At the HSE06 with independent particles level, NaPrTe2 [R-3m] (wavelength: 400) shows a HSE06 high-frequency dielectric constant in the independent-particle approximation of 6.78.